VNb in Fd-3m, on the lattice of TaNb
functional: r²SCAN
theoretical band gap: 0.0 eV

Cd4SSe2Te in #25
functional: LDA
volume: 28 Å³ per atom

K2CsF3 in #164
functional: r²SCAN
formation energy: -2.9 eV per atom

Ta2Hf2C3N in #47
functional: PBEsol
density of states within about 0.2 eV of the Fermi level: 0.231 states/eV per atom
shear modulus (Hill average): 201.3 GPa
Young's modulus (Hill average): 491.9 GPa
Poisson's ratio (Hill average): 0.222
longitudinal speed of sound in a polycrystal: 6.345 km/s
transverse speed of sound in a polycrystal: 3.795 km/s